r²SCAN+U gives potassium pyrovanadate (No. 12) a formation enthalpy of -2.39 eV atom⁻¹. rev-vdW-DF2 predicts that PmSI (No. 59) has a formation enthalpy of -1.82 eV atom⁻¹. r²SCAN+D4 predicts that Bi2Hg6Te9 (Cm) has a formation enthalpy of -0.17 eV atom⁻¹. r²SCAN+rVV10 predicts that Au₄HgPbP₄ (No. 11) has a formation enthalpy of -0.16 eV atom⁻¹. HSE06+D3 gives Bi2ZnTiO6 (P4mm) a formation enthalpy of -1.82 eV atom⁻¹. GGA-PBE gives Rb₃Au₃PbSb (No. 160) a formation enthalpy of -0.30 eV atom⁻¹. r²SCANh gives Li4Cu2Se3 (I-4m2) a formation enthalpy of -1.02 eV atom⁻¹. r²SCAN predicts that Nb6O13 (C2/m) (no spin) has a formation enthalpy of -2.78 eV atom⁻¹. r²SCAN+D4 predicts that SBr2 (P-1) has a formation enthalpy of -0.02 eV atom⁻¹. r²SCAN predicts that SrB₈O₇N₄ (No. 1) has a formation enthalpy of -2.19 eV atom⁻¹. r²SCAN predicts that Cu₉O₈ (No. 2) has a formation enthalpy of -0.67 eV atom⁻¹. r²SCAN gives HgTa₂S₆ (No. 12) a formation enthalpy of -0.85 eV atom⁻¹. r²SCAN predicts that CaAuSi (No. 44) has a formation enthalpy of -0.74 eV atom⁻¹. r²SCAN gives NaCoSe (Pmma) a formation enthalpy of -0.54 eV atom⁻¹. r²SCAN+U gives Mn3Cr3O8 (C2/m) a formation enthalpy of -2.26 eV atom⁻¹. r²SCAN predicts that arsenic (No. 59) has a formation enthalpy of 0.05 eV atom⁻¹. In the lab, As (yellow) shows a formation enthalpy of 14.6 kJ/mol (relative to gray arsenic).